HfO2 (Pca2_1), carbon–silicon defect pair (C_O–Si_Hf), charge -1, spin 1/2, on the O site with 4 Hf at a mean 2.18 Å, about C1 symmetry, nucleus: Hf with 6 O at 2.05 to 2.29 Å and 1 C at 2.42 Å, 2.42 Å from the atom with the most spin; HSE06 (remark: this charge is never the stable one; the electron may be partly the host's own; the isotropic part lacks core polarization); isotropic ¹⁷⁷Hf hyperfine coupling a -13.1 MHz; axial ¹⁷⁷Hf hyperfine coupling b (A∥ = a + 2b) 0.94 MHz